Calculated properties

Crystal & System & Method & Remark & Transition level above valence band of bixbyite In2O3 (0/-1) [eV] & Transition level above valence band of bixbyite In2O3 (-1/-2) [eV] \\
\hline
O_i near the a-Al2O3/bixbyite In2O3(001) interface & 1.9 Å into the amorphous Al2O3 from interface 2, bonded to 2 Al + 1 In at charge +2, bonded to 4 Al at charge -2 & HISS & one site in one model; a metastable level in HSE06; the glass itself may hold the carrier; the defect moves or rebonds away from this site; its depth differs with its charge; the same calculation in HSE06 missed its lab check & 3.04 & 2.98 \\